Simulation summary

Crystal	Case	Functional	Remark	log₁₀ of uptake rate on TiN(100) over Si3N4 (lower limit, 150 °C)	Upper bound on log10(r_TiN(100)/r_Si3N4) at 150 °C
clean TiN(100) vs. amorphous Si3N4 (4.3 NH2/nm², 4.3 NH/nm²)	initial uptake of RuO4 after the inhibitor pivalic acid (100 Pa; a full layer wherever it stays), precursor at 10 Pa	transition-state theory on optB88-vdW//r²SCAN+rVV10 (no better than guessing on published processes)	r2SCAN+rVV10 missed its lab check on sticking probabilities; first steps on ideal surfaces, not a film's selectivity; one patch of a glass that a learned potential made; the limits are for a further step that takes 1 s or no time; the slab has a lower form; this approach missed its lab check on selectivity; uptake on Si3N4 is rough; uptake on TiN(100) is rough	2.8	13.8